According to r2SCAN, hexagonal MgN2W (P63/mmc) (temperature: 300) has a free path beyond which half of the heat is carried at 300 K by the Boltzmann equation in r2SCAN of 122.3 nm. At the r2SCAN level, NaReN2 (P-6m2) (temperature: 300) shows a free path beyond which half of the heat is carried at 300 K by the Boltzmann equation in r2SCAN of 99.5 nm. According to r2SCAN+rVV10, KLiCdSe2 (P3m1) has a free path beyond which half of the heat is carried at 300 K by the Boltzmann equation in r2SCAN of 25.1 nm, a mean lattice thermal conductivity with one isotope of each element at 300 K by the Boltzmann equation in r2SCAN of 2.29 W/(m K), a share of the heat-carrying phonons' scattering that is by four-phonon collisions at 300 K by the Boltzmann equation in r2SCAN of 12 %, a lattice thermal conductivity in its best direction at 300 K by the Boltzmann equation in r2SCAN of 2.64 W/(m K) and a share of the lattice thermal conductivity in r2SCAN with dispersion forces at 300 K that is left in grains of 50 nm of 62 %. According to r2SCAN, monoclinic CaCo2O6Pd (C2/m) (temperature: 300) has a free path beyond which half of the heat is carried at 300 K by the Boltzmann equation in r2SCAN of 42.3 nm.